Computed values

PBE+D3(BJ) predicts that Sn5S7Se3 (Cm) has an a-axis length of 32.18 Å, a lattice parameter b of 3.721 Å, a c of 5.886 Å, a D_calc of 4.971 g/cm3, a nearest-neighbor distance averaged over all atoms of 2.610 Å and an angle between the a and c axes of the conventional cell of 90.34 deg.

TPSS gives the (110) surface of zinc-blende AlP (F-43m) (15.6 Å film) an ionisation energy of 5.79 eV.

DFT (PBE) gives a (100)-oriented slab of Fe2 Ni3 (thickness ≈ 7 Å, indexed as {211} in the underlying cubic cell) an E_vac − E_F of 4.51 eV.

HSE06@PBE gives the (10-10) surface of Mg6S3Te2Se (P31m) (19.2 Å film) a CBM depth below vacuum of 3.25 eV.